amorphous 1:3:2 indium-gallium-zinc oxide, Ga atom (bonded to 4 O; 3.93 Å from the defect) at an O vacancy holding two H (charge +2; as one H on metal and a hydroxyl; the missing O was bonded to 2 Ga and 1 Zn; nearest metals Ga at 1.7 Å, Zn at 1.9 Å, Ga at 2.5 Å, Ga at 3.1 Å and In at 3.5 Å) by HSE06 on r2SCAN geometries (remark: such values missed their lab check; a learned potential made the glass) → ⁷¹Ga NMR quadrupolar coupling parameter C_Q 17.1 MHz
amorphous InGaZnO4 of low density (5.24 g/cm³), Ga atom (neighbours O at 1.84, 1.85 and 1.95 Å; H at 1.57 Å; nearest metal Ga at 3.10 Å; 1.57 Å from the defect) at an O vacancy holding one H (charge +1; as H on metal; the missing O was bonded to 2 Ga and 1 Zn; nearest metals Ga at 1.9 Å, Zn at 2.7 Å, Ga at 3.1 Å, Zn at 3.2 Å and Ga at 3.3 Å) by LAK on r2SCAN geometries (remark: such values missed their lab check; a learned potential made the glass; the sign means little, as η is near 1) → ⁷¹Ga NMR quadrupolar coupling parameter C_Q 19.4 MHz, quadrupole asymmetry parameter η 0.98
amorphous In-Ga-Zn oxide (In:Ga:Zn = 5:1:3), Ga atom (with a share of the trapped electrons; neighbours O at 1.86, 1.91 and 1.94 Å; nearest metal Zn at 2.38 Å; 1.71 Å from the defect) at an O vacancy (charge 0; the missing O was bonded to 2 In, 1 Ga and 1 Zn; nearest metals Ga at 1.7 Å, Zn at 1.7 Å, In at 2.5 Å, In at 3.0 Å and Ga at 3.5 Å) by LAK on r2SCAN geometries (remark: such values missed their lab check; a learned potential made the glass) → ⁷¹Ga NMR quadrupolar coupling parameter C_Q -27.7 MHz, quadrupole asymmetry parameter η 0.40
amorphous indium gallium oxide with an atomic In:Ga ratio of 1:5, Ga atom (bonded to 4 O; to 5 O without the defect; 2.17 Å from the defect) at an O vacancy (charge 0; the missing O was bonded to 3 Ga; nearest metals Ga at 1.5 Å, Ga at 1.6 Å, Ga at 2.2 Å, Ga at 3.5 Å and Ga at 3.9 Å) by HSE06 on r2SCAN geometries (remark: such values missed their lab check; a learned potential made the glass) → ⁷¹Ga NMR quadrupolar coupling parameter C_Q -13.4 MHz
amorphous 2:1:1 indium-gallium-zinc oxide, Ga atom (bonded to 4 O; 3.71 Å from the defect) at an O vacancy (charge 0; the missing O was bonded to 2 In and 1 Ga; nearest metals Ga at 1.6 Å, In at 1.9 Å, In at 2.6 Å, Zn at 2.7 Å and Zn at 2.9 Å) by HSE06 on r2SCAN geometries (remark: such values missed their lab check; a learned potential made the glass) → ⁷¹Ga NMR quadrupolar coupling parameter C_Q -20.4 MHz
amorphous Ga₂O₃, Ga atom (bonded to 4 O at 1.80 to 1.93 Å), defect-free, quenched sample 2 by LAK on r2SCAN geometries (remark: such values missed their lab check; a learned potential made the glass) → ⁷¹Ga NMR quadrupolar coupling parameter C_Q 19.6 MHz
amorphous indium gallium oxide with an atomic In:Ga ratio of 2:1, Ga atom (bonded to 6 O; 3.63 Å from the defect) at an O vacancy holding one H (charge +1; as H on metal; the missing O was bonded to 2 In and 1 Ga; nearest metals In at 2.0 Å, In at 2.1 Å, Ga at 2.8 Å, In at 3.1 Å and Ga at 3.2 Å) by HSE06 on r2SCAN geometries (remark: such values missed their lab check; a learned potential made the glass; includes a lasting rearrangement of the glass) → ⁷¹Ga NMR quadrupolar coupling parameter C_Q 24.7 MHz
amorphous 1:2:1 indium-gallium-zinc oxide, Ga atom (bonded to 5 O; 3.10 Å from the defect) at interstitial H (charge -1; as H on metal; nearest metals Ga at 1.5 Å, Ga at 2.7 Å, In at 2.8 Å, Ga at 3.0 Å and Ga at 3.0 Å) by r2SCAN (remark: such values missed their lab check; a learned potential made the glass; usually not the lowest form at this charge; includes a lasting rearrangement of the glass) → ⁷¹Ga NMR quadrupolar coupling parameter C_Q -8.7 MHz, quadrupole asymmetry parameter η 0.74
amorphous In-Ga-Zn oxide (In:Ga:Zn = 1:1:2), Ga atom (bonded to 4 O at 1.83 to 1.86 Å), defect-free, quenched sample 6 by LAK on r2SCAN geometries (remark: such values missed their lab check; a learned potential made the glass) → ⁷¹Ga NMR quadrupolar coupling parameter C_Q -13.9 MHz
amorphous 3:1:1 indium-gallium-zinc oxide, Ga atom (bonded to 4 O; to 5 O without the defect; 2.42 Å from the defect) at an O vacancy (charge 0; the missing O was bonded to 1 In and 2 Ga; nearest metals Ga at 1.6 Å, In at 1.7 Å, Ga at 2.4 Å, Zn at 2.6 Å and In at 3.4 Å) by LAK on r2SCAN geometries (remark: such values missed their lab check; a learned potential made the glass) → ⁷¹Ga NMR quadrupolar coupling parameter C_Q -11.7 MHz
amorphous 1:1:4 indium-gallium-zinc oxide, Ga atom (bonded to 4 O; 3.79 Å from the defect) at an O vacancy (charge +2; the missing O was bonded to 1 In, 1 Ga and 2 Zn; nearest metals Ga at 2.0 Å, Zn at 2.1 Å, Zn at 2.6 Å, In at 2.7 Å and Zn at 3.2 Å) by r2SCAN (remark: such values missed their lab check; a learned potential made the glass; includes a lasting rearrangement of the glass) → ⁷¹Ga NMR quadrupolar coupling parameter C_Q 21.3 MHz, quadrupole asymmetry parameter η 0.58
amorphous 2:2:1 indium-gallium-zinc oxide, Ga atom (bonded to 5 O; 2.71 Å from the defect) at interstitial H (charge +1; as a hydroxyl; nearest metals Ga at 2.5 Å, Ga at 2.5 Å, In at 2.6 Å, Ga at 2.7 Å and In at 3.1 Å) by HSE06 on r2SCAN geometries (remark: such values missed their lab check; a learned potential made the glass) → ⁷¹Ga NMR quadrupolar coupling parameter C_Q 14.3 MHz